| Formula | Space group | Case | Method | Remark | Result |
|---|---|---|---|---|---|
| rhombohedral K3AuS2 | R32, rhombohedral | - | SG4 | doubtful: the cell is unstable against strain in DFT | stiffness matrix element C11 19.48 GPa; stiffness matrix element C12 15.94 GPa; stiffness matrix element C13 11.74 GPa; stiffness matrix element C33 25.64 GPa; stiffness matrix element C44 -4.49 GPa |
| NbMo | Pm-3m | -3% uniaxial strain along [110] | DFT-PBEsol | - | volume 16.1 Å^3/atom |
| tetragonal MgZnSiAl2 | I4mm, tetragonal | uniaxial strain ∥ [110]: +3% | LDA (VWN) | - | calculated bandgap 0.00 eV |
| hexagonal MgAl2P2 | P63/mmc, hexagonal | - | MGGAC | - | calculated direct band gap 2.249 eV |
| tetragonal InBi | P4/nmm, tetragonal | biaxially strained by +4.5% in the (100) plane, cell otherwise fixed | PBEsol+D3(BJ) | doubtful | average v_F 6.102 10⁵ m/s |
| monoclinic SnF4 | C2/c, monoclinic | under 4 GPa | PBEsol+D3 | - | calculated direct band gap 3.420 eV |
| tetragonal HfZrAg | P4/mmm, tetragonal | - | DFT-PBEsol | - | DOS near E_F (about ±0.4 eV) 0.651 states/eV per atom |
| Ti6Ge2Ta | P-62m | - | DFT (r2SCAN) | - | formation energy -0.30 eV atom⁻¹ |